Computed values

With DD-RSH-CAM, we obtain for barium substituting for carbon in 4H-carborundum (on the 2b site with 4 Si neighbours at a mean 1.88 Å) (remark: a charge may not be stable) a transition level above valence band (+4/+3) of 0.76 eV, a transition level below conduction band (+4/+3) of 2.58 eV, a transition level above valence band (+2/+1) of 1.96 eV, a transition level below conduction band (+2/+1) of 1.38 eV, a transition level above valence band (+1/0) of 2.12 eV and a transition level below conduction band (+1/0) of 1.22 eV.
With r²SCAN+rVV10, we obtain for Au atom adsorbed on the surface of a freestanding 1T-PtSe₂ monolayer (remark: such values missed their lab check) a transition level above valence band (+1/0) of 0.40 eV, a transition level below conduction band (+1/0) of 1.17 eV and a transition level relative to the vacuum level (+1/0) of -5.55 eV.